Crystal, Symmetry, Theory, Remark, Energy of formation [eV/atom], measured
SiP, P63mc, LDA, doubtful: it includes the strain energy of another functional's geometry, -0.01, "SiP (Cmc21): formation enthalpy = -62 kJ/mol, or -0.321 eV/atom (298 K, relative to white phosphorus)"